Crystal & Symmetry & System & Method & Result \\
\hline
monoclinic AgGaSeS & Cc & - & r2SCAN & mean phonon frequency ⟨ω⟩ for Ag atoms 70 cm⁻¹; mean phonon frequency ⟨ω⟩ for Ga atoms 176 cm⁻¹; mean phonon frequency ⟨ω⟩ for Se atoms 154 cm⁻¹; mean phonon frequency ⟨ω⟩ for S atoms 261 cm⁻¹ \\
monoclinic CuFeAlO4 & P21 & - & r2SCAN+U and HSE06 & ν of the strongest IR band 601 cm⁻¹; intensity of the strongest infrared line 556 km/mol; total integrated IR intensity 5322 km/mol; highest infrared-active longitudinal optical mode frequency 791 cm⁻¹ \\
hexagonal ThRh2 & P63/mmc & - & r2SCAN & Th RMS displacement per axis at 0 K 0.032 angstrom; Rh RMS displacement per axis at 0 K 0.042 angstrom \\
hexagonal Ba3Fe2WO9 & P63mc & T = 300 K & r2SCAN+U & a-axis lattice thermal conductivity of a single 100 nm grain 2.2 W/mK; lattice thermal conductivity along the b axis within a single 100 nm grain 2.2 W/mK; lattice thermal conductivity along the c axis within a single 100 nm grain 2.1 W/mK \\
rhombohedral Ca3GeN3 & R-3 & T = 300 K & r2SCAN & a-axis lattice thermal conductivity of a single 100 nm grain 4.5 W/mK; lattice thermal conductivity along the b axis within a single 100 nm grain 4.5 W/mK; lattice thermal conductivity along the c axis within a single 100 nm grain 4.2 W/mK \\
ErNiP & P63/mmc & - & r2SCAN & plasma energy ħω_p along a 3.9 eV; ωp (E ∥ c) 3.3 eV \\
trigonal Ca3P6O6N8 & P-3 & free carriers (electrons) & HSE06 with spin–orbit coupling & Seebeck coefficient at 300 K and a carrier concentration of 1e+18 cm⁻³ -461 μV K⁻¹; Seebeck coefficient at 300 K and a carrier concentration of 1e+19 cm⁻³ -266 μV K⁻¹; Seebeck coefficient at 300 K and a carrier concentration of 1e+20 cm⁻³ -103 μV K⁻¹; Seebeck coefficient at 300 K and a carrier concentration of 1e+21 cm⁻³ -52 μV K⁻¹ \\
hexagonal Na3Ca3GaP4 & P63mc & - & r2SCAN & mean phonon frequency ⟨ω⟩ for Na atoms 161 cm⁻¹; mean phonon frequency ⟨ω⟩ for Ca atoms 164 cm⁻¹; mean phonon frequency ⟨ω⟩ for Ga atoms 171 cm⁻¹; mean phonon frequency ⟨ω⟩ for P atoms 223 cm⁻¹ \\